Within GW (G0W0 from PBE), hexagonal Sc3AlN4 (P-6m2, no. 187) is found to have a theoretical smallest direct gap of 2.851 eV.
Within r2SCAN meta-GGA, tetragonal LuNi2Si2 (I4/mmm, no. 139) is found to have an electronic density of states near the Fermi level (within about 0.2 eV) of 0.577 states/eV per atom.